- low-quartz SiO2(10-10) with 7.6 vicinal silanols per nm², reaction O-H* + WF6 → O-WF5* + HF (first ligand exchange), 1.31 nm² slab cell: transition-state theory on HSE06-D3(BJ)//r2SCAN+rVV10 (remark: r2SCAN+rVV10 missed its lab check on barriers) log10 of the rate constant of crossing the barrier in s⁻¹ (from the adsorbed state, 300 °C) 6.1, log10 of the rate constant of crossing the barrier in s⁻¹ (from the adsorbed state, 400 °C) 6.8